RbBrCl (space group I4/mmm) by r2SCAN+rVV10 -> electric field gradient V_zz at Rb 2.19 ×10²¹ V/m², quadrupole asymmetry parameter for rubidium 0.00, absolute value of the nuclear quadrupole coupling constant of rubidium 7.06 MHz, highest NQR transition frequency for Rb 3.53 MHz, electric field gradient V_zz at Br 88.2 ×10²¹ V/m², quadrupole asymmetry parameter for bromine 0.00
Ag3MgF7 (space group C2/m) by r2SCAN -> electric field gradient V_zz at Mg 1.09 ×10²¹ V/m², quadrupole asymmetry parameter for magnesium 0.14, absolute value of the nuclear quadrupole coupling constant of magnesium 5.26 MHz, highest NQR transition frequency for Mg 1.57 MHz
FeRhIr (space group #156) by r2SCAN -> electric field gradient V_zz at Fe -3.21 ×10²¹ V/m², quadrupole asymmetry parameter for iron 0.00, electric field gradient V_zz at Rh -3.31 ×10²¹ V/m², quadrupole asymmetry parameter for rhodium 0.00
Rb₂Ba₃Br₈ (space group #12) by r2SCAN+rVV10 -> electric field gradient V_zz at Rb 1.02 ×10²¹ V/m², quadrupole asymmetry parameter for rubidium 0.84, absolute value of the nuclear quadrupole coupling constant of rubidium 3.30 MHz, highest NQR transition frequency for Rb 1.84 MHz
Ba₅(BO₃)₃Cl (space group #20) by r2SCAN -> electric field gradient V_zz at Cl -1.31 ×10²¹ V/m², quadrupole asymmetry parameter for chlorine 0.89, absolute value of the nuclear quadrupole coupling constant of chlorine 2.58 MHz, highest NQR transition frequency for Cl 1.45 MHz
Y2NiRhO6 (space group P21/c) by r2SCAN+U -> electric field gradient V_zz at Rh -15.8 ×10²¹ V/m², quadrupole asymmetry parameter for rhodium 0.28
Cs₂Mg₃I₈ (space group #12) by r2SCAN+rVV10 -> electric field gradient V_zz at Cs -8.23 ×10²¹ V/m², quadrupole asymmetry parameter for cesium 0.17, absolute value of the nuclear quadrupole coupling constant of cesium 0.683 MHz, highest NQR transition frequency for Cs 0.146 MHz
Pd₂CuAg (space group #166) by r2SCAN -> electric field gradient V_zz at Cu -1.89 ×10²¹ V/m², quadrupole asymmetry parameter for copper 0.00, absolute value of the nuclear quadrupole coupling constant of copper 10.0 MHz, highest NQR transition frequency for Cu 5.02 MHz, electric field gradient V_zz at Ag -2.59 ×10²¹ V/m², quadrupole asymmetry parameter for silver 0.00
CrNiRuRh (space group #47) by r2SCAN -> electric field gradient V_zz at Cr -1.56 ×10²¹ V/m², quadrupole asymmetry parameter for chromium 0.30, absolute value of the nuclear quadrupole coupling constant of chromium 5.65 MHz, highest NQR transition frequency for Cr 2.86 MHz, electric field gradient V_zz at Ni -2.06 ×10²¹ V/m², quadrupole asymmetry parameter for nickel 0.04
LiMgPd2In2 (space group P-3m1) by r2SCAN -> electric field gradient V_zz at Li 0.03 ×10²¹ V/m², electric field gradient V_zz at Mg 1.50 ×10²¹ V/m², quadrupole asymmetry parameter for magnesium 0.00, absolute value of the nuclear quadrupole coupling constant of magnesium 7.20 MHz, highest NQR transition frequency for Mg 2.16 MHz, electric field gradient V_zz at In -3.60 ×10²¹ V/m²
Y₆GeSe₅ (space group #12) by r2SCAN -> electric field gradient V_zz at Ge 0.13 ×10²¹ V/m², quadrupole asymmetry parameter for germanium 0.01, absolute value of the nuclear quadrupole coupling constant of germanium 0.632 MHz, highest NQR transition frequency for Ge 0.105 MHz
SrAuScSe₃ (space group #63) by r2SCAN -> electric field gradient V_zz at Sr 2.10 ×10²¹ V/m², quadrupole asymmetry parameter for strontium 0.43, absolute value of the nuclear quadrupole coupling constant of strontium 15.5 MHz, highest NQR transition frequency for Sr 2.54 MHz, electric field gradient V_zz at Sc 2.02 ×10²¹ V/m², quadrupole asymmetry parameter for scandium 0.21